First-principles data

crystal	symmetry	case	method	remark	result
Mo	Im-3m, cubic	Fe substituting for Mo at a ⟨100⟩ edge dislocation, Burgers vector b = ⟨100⟩, ξ = ⟨011⟩, glide on (011), linear defect density of 1 per 8.9 Å	DFT-PBEsol	-	Fe nearest-neighbour distance in bulk 2.70 angstrom; q_Löwdin(Fe), bulk 0.49 e; Hirshfeld magnetic moment of Fe in the bulk 2.29 μB
solid Hf(C7H14NO)4 (C7H14NO has SMILES CC(C)N=C([O-])C(C)C)	-	hypothetical molecular crystal built by substitution into the Zr analogue's structure, P-1, 4 f.u. per primitive cell	r2SCAN-D4//rev-vdW-DF2	the same calculation in rev-vdW-DF2 missed its lab check on differences between like compounds	static energy of sublimation ΔE_sub, phonons and molecular vibrations excluded 131.9 kJ/mol; estimated sublimation enthalpy ΔH_sub at 298 K (static ΔE_sub − 2RT) 127.0 kJ/mol; static sublimation energy (D4 dispersion term only) 98.6 kJ/mol
N_O with added H near the a-Al2O3/a-InGaZn4O7 interface	-	a-InGaZn4O7 side of interface 1, d = 2.2 Å	DFT-r2SCAN	one site in one model; the glass itself may hold the carrier; the passivant doesn't stay bonded at the defect; includes a wider rearrangement of the stack; its depth differs with its charge; the same calculation in HSE06 missed its lab check	Fermi level above the amorphous InGaZn4O7 VBM at which charge states +5 and +1 have equal formation energy 0.29 eV; Fermi level above the amorphous InGaZn4O7 VBM at which charge states +5 and 0 have equal formation energy 0.33 eV
CH3NH2 adsorbed on Al/Cu-terminated θ-CuAl2(101)	-	-	optB88-vdW//rev-vdW-DF2	the same calculation in rev-vdW-DF2 missed its lab check	binding energy to the surface (negative if bound) -1.06 eV; reaction energy to form it from the gases CH4, NH3 and H2 -0.03 eV
diffusion of the pair of substitutional W and a vacancy on Si sites in bulk C11b MoSi2	-	-	DFT-r2SCAN	not checked against measurements	migration energy barrier 1.11 eV
porous carbon-doped oxide (SiCOH) with a methyl-to-silicon ratio of 2:3 (Si27C18O45H54 supercell)	-	reaction Si-O + H2S → Si-SH + H-O of one molecule with one Si-O bond, scission of a representative 1.62 Å bond, with 3 O and 1 C around the attacked silicon and 2 Si subtending 141° at the leaving oxygen	r2SCAN on r2SCAN+rVV10 geometries	the same calculation in r2SCAN+rVV10 missed its lab check on reaction energies; the glass is a bond-switching model	reaction energy ΔE referenced to the isolated molecule and the bare glass, negative if favorable 0.95 eV
single O atom on free-standing 1L h-BN with a four-atom vacancy of one N plus its three first neighbours	-	-	r2SCAN+rVV10	r2SCAN+rVV10 missed the one such barrier measured; bonds of the sheet break open	transition-state energy for permeation relative to the free atom -5.13 eV; transition-state energy for passing through the sheet, relative to ½ O2 -2.32 eV; saddle-point energy for passage through the sheet, relative to the pristine-sheet adatom -3.58 eV
TaN	P-62m	interstitial He, another low site, He next to 1 Ta and 3 N, 1.57 Å from the nearest ideal Ta site	DFT-r2SCAN	-	minimum He-Ta distance 1.71 angstrom; minimum He-N distance 1.74 angstrom
(2×1) Si(100) with one hydrogen atom chemisorbed on each atom of the surface dimers	-	etch step (*Si)2(*SiH)Si(NH2) + HCl(g) → (*Si)2SiCl(NH2) + *SiH2 (HCl breaking the Si-Si dimer bond), 1.18 nm² slab model	RPBE//r2SCAN+rVV10	r2SCAN+rVV10 missed its lab check on barriers; a higher saddle may lie on the way; a proton is already shared or passed in the adsorbed state	intrinsic activation barrier (referenced to the adsorbed reactants) 1.27 eV
rhombohedral LaAlO3	R-3c, rhombohedral	Ti substitutional on Al, total magnetic moment 0 μB for q = +1 and 1 μB for q = 0	HISS	this method missed its lab check	ε(+/0) − Ev 4.27 eV; Ec − ε(+/0) 1.89 eV
gallium interstitial close to the amorphous HfO2/amorphous InGaZn4O7 interface	-	0.1 Å into the amorphous HfO2 from interface 2, bonded to 5 O at charge +3, bonded to 5 O at charge +1, Fermi level at the VBM of amorphous InGaZn4O7, against α-Ga	HISS	one site in one model; a hybrid's energy for a metal is a doubtful reference; not checked against measurements	formation energy of the +3 charge state -10.66 eV; formation energy of the +2 charge state -5.97 eV; formation energy of the +1 charge state -3.27 eV
a-In-Zn-O (cation ratio In:Zn = 2:1)	-	O atom (bonded to 3 In and 1 Zn; 2.86 Å from the defect) at an O vacancy (charge +2; the missing O was bonded to 2 In and 1 Zn; nearest metals Zn at 1.5 Å, In at 2.1 Å, Zn at 2.7 Å, In at 2.9 Å and Zn at 3.1 Å)	LAK on r2SCAN geometries	such values missed their lab check; a learned potential made the glass	C_Q(¹⁷O) 1.53 MHz
HfB2	P6/mmm, hexagonal	Co substitutional on B	DFT-r2SCAN	-	Co Bader charge -1.03 e; atomic magnetic moment of cobalt 0 μB; Ω_rel 9.3 Å3; minimum Co-B distance 1.92 angstrom
pristine Ir(111)	-	ordered monolayer of the amine C8H19N (R-NH2 → RNH2*, R = octyl), 3.93 molecules/nm², 1 per cell	r2SCAN+rVV10 on rev-vdW-DF2 geometries	not checked against measurements	bare-substrate work function 5.63 eV
β-Si3N4(0001) with 6.0 NH2 and 6.0 NH per nm²	-	etch step (*N)2(*NH)Ti(NH2) + HF(g) + H2O(g) → (*N)2(*NH)TiF + H2O(g) + NH3(g) (HF replacing NH2, with H2O as the proton's relay; Ti in place of the reacting Si atom), 1.50 nm² cell	HSE06-D3(BJ)//r2SCAN+rVV10 with a ωB97M-V cluster correction	r2SCAN+rVV10 missed its lab check on barriers; a higher saddle may lie on the way; a proton is already shared or passed in the adsorbed state	intrinsic activation barrier (referenced to the adsorbed reactants) 0.58 eV
3C-SiC (F-43m) with V on 3.12% of the Si sites (1.5×10²¹ cm⁻³)	-	periodic array of neutral dopants, at the undoped r2SCAN lattice, site symmetry -42m, no spin-orbit coupling	LAK on r2SCAN geometries	not checked against measurements; another form is close in energy, and other methods may prefer it	V d-band center (minority spin, in the conduction band) relative to the valence band maximum 3.52 eV; minimum energy of the minority-spin V d band within the conduction band, measured from the valence-band edge 2.75 eV; top of the minority-spin V d-derived conduction-band states, measured from the valence band maximum 4.45 eV; occupancy of the minority-spin V d level in the conduction band 0.0 %; V-projected weight of the minority-spin V d level within the conduction band 60 %
ZrSi2	Cmcm	dissolved Ga, rich limits set by the pure elements or spontaneous vacancies, ignoring other compounds	RPBE on r2SCAN geometries	the same calculation in r2SCAN missed its lab check	Zr-rich equilibrium activation enthalpy of diffusion via V_Si, with its most stable site as the zero of energy 1.22 eV; activation energy for Si-vacancy-mediated diffusion at equilibrium under Si-rich conditions, referenced to the most stable site 2.05 eV
ZnInGaO4	R3m	Cr on Zn's site, ordered model, charge +2, 2 unpaired electrons, no free-carrier scattering, 1e20 defects/cm³	r2SCAN + T-matrix and Boltzmann transport	this method missed its lab check on dopants that give free carriers; leaves out scattering by the defect's spin or reorientation; the real, disordered material conducts heat much less well	average defect scattering rate of 1.5 THz phonons from mass contrast alone 0.023 ns⁻¹
Cl interstitial in amorphous In-Ga-Zn-O (In:Ga:Zn = 4:1:1)	-	mean across sites	DD-PBE0 + transition-state theory with r2SCAN prefactors	a learned potential made the glass; not checked against measurements; a lower hop is often missed; one hop doesn't show how mobile it is	log10 ν for the lowest-barrier Cl move to another site, ν in s⁻¹, q = -1, at 100 °C -8.9; log10 ν for the lowest-barrier Cl move to another site, ν in s⁻¹, q = -1, at 250 °C -2.5; log10 ν for the lowest-barrier Cl move to another site, ν in s⁻¹, q = -1, at 400 °C 1.0
polar orthorhombic (Pca21) HfO2 with Ce on 12.5% of the cation sites	-	(001) film at -2% biaxial strain, one quasi-random Hf28Ce4O64 cell, uniform polarization reversal with the polar and spacer layers swapping roles	DFT-PBEsol	the same calculation in r2SCAN+rVV10 missed its lab check; real films switch at far lower fields	homogeneous-switching coercive field from the path's steepest slope, forward 13.8 MV/cm; intrinsic coercive field for backward switching, from the steepest slope of the energy path 12.0 MV/cm
GaAs	-	interstitial Pt, total magnetic moment 1 μB for q = +1 and 0 μB for q = 0	HISS	such values missed their lab check	PL band width W(0 K) for electron capture by the +1 state 0.14 eV; emission linewidth at 0 K for hole capture by the 0 charge state 0.09 eV
bare CoSi2(111), ending in a Si-Co-Si trilayer	-	ordered monolayer of the phosphonic acid C18H39O3P (R-PO(OH)2 → RPO3H* + ½ H2, R = octadecyl), 4.1 molecules/nm², 2 per cell	optB88-vdW on rev-vdW-DF2 geometries	this kind of calculation missed its lab check; such changes were mostly too negative; noisy by about 0.05 eV; a proton has passed between the heads, so the equation gives their average form; includes a rearrangement of the surface	work function shift ΔΦ on coating -3.08 eV
surface-bound CH3CH(CH3)NCHCH3 on aluminum-terminated Ni2Al3(10-11)	-	-	rev-vdW-DF2	this method missed its lab check	binding energy to the surface (negative if bound) -2.25 eV; reaction energy to form it from the gases CH4, NH3 and H2 2.28 eV
substrate-free Hf0.5Zr0.5O2 film with a thickness of 6 cation layers, cut parallel to the (001) plane of the polar Pca21 crystal	-	c-axis polar, Hf and Zr planes alternating, (1×2) cell, 2 OH⁻ adsorbed at the positive polar face and 2 H⁺ at the negative polar face, 2 Lu substituted for Hf and 1 O vacancy in each 53 Å² cell, dopants in the first cation layer of the positive polar face	r2SCAN+rVV10	not checked against measurements; includes a lasting rearrangement of the host	⟨ECoN⟩ of Lu 5.65; average Lu–ligand distance in the first coordination shell 2.203 angstrom; mean QTAIM charge of Lu 2.13 e; distance between the two closest Lu atoms 3.63 angstrom; shortest Lu–vacancy distance d(Lu–V_O) 1.97 angstrom; change in bond vectors far from the dopant atoms (mean) 0.01 angstrom